Computed values

With GGA-PBEsol, we obtain for SnMgNa2Se4 [I-4, No. 82] a formation energy per atom of -0.9 eV per atom.
With LDA, we obtain for Cu2ScCaGe2 [P-3m1, No. 164] a formation energy per atom of -0.6 eV per atom.
With MACE-MPA-0 (machine-learned potential), we obtain for GaMn4Hf5 [P4/mmm, No. 123] a formation energy per atom of -0.3 eV per atom.
With r²SCAN, we obtain for Cr3N [P6322, No. 182] a formation energy per atom of -0.1 eV per atom.
With r²SCAN+D3(BJ), we obtain for ordered Al0.75In0.25Br3 [C2, No. 5] a formation energy per atom of -1.4 eV per atom.
Calculations on Ru6TiHfC [F-43m, No. 216] with r²SCAN yield a formation energy per atom of -0.3 eV per atom.
Calculations on PdGeSe3 [C2/m, No. 12] with LDA (remark: doubtful: it includes the strain energy of another functional's geometry) yield a formation energy per atom of -0.2 eV per atom.
With r²SCAN, we obtain for B1 TaC a formation energy per atom of -0.7 eV per atom. As measured, it has a formation enthalpy of -144.63 kJ/mol (298 K).
Calculations on RhAuGeSe4 [Imma, No. 74] with GGA-PBEsol yield a formation energy per atom of -0.3 eV per atom.
Calculations on Ba2Au6Tl3In3 [Pm] with GGA-PBEsol yield a formation energy per atom of -0.4 eV per atom.
Calculations on a two-dimensional (2D) nanosheet of TaSiTe [P4/nmm, No. 129] (1 monolayer) with rVV10 yield a formation energy per atom of -0.2 eV per atom.
With HSE, we obtain for AlNbHf2 [Cmcm, No. 63] (remark: doubtful: it includes the strain energy of another functional's geometry) a formation energy per atom of -0.2 eV per atom.
Calculations on SnFe13Ge2 [P4/mmm, No. 123] with r²SCAN yield a formation energy per atom of 0.0 eV per atom.
With GGA-PBEsol, we obtain for Mo2AlTlO8 [P-3m1, No. 164] a formation energy per atom of -2.1 eV per atom.
With LDA, we obtain for Ag3CdCa4 [Im-3m, No. 229] (remark: doubtful: it includes the strain energy of another functional's geometry) a formation energy per atom of -0.3 eV per atom.
With SG4, we obtain for Sn2CuAg8 [C2/m, No. 12] (remark: doubtful: it includes the strain energy of another functional's geometry) a formation energy per atom of 0.0 eV per atom.